First-principles data

Ta3NbAsP3 (Cm) by r2SCAN meta-GGA → ΔH_mix relative to Nb4AsP3 (Cm) and Ta4AsP3 (Cm) 0.334 meV/atom